{"compound": "La4SnSbS2", "space_group": "P2/m", "method": "r2SCAN+rVV10", "volume-normalized absorption cross section of a small nanosphere in water (400–700 nm) [μm²/μm³]": 16, "volume-normalized absorption cross section of a small nanosphere in water (700–1350 nm) [μm²/μm³]": 8.3}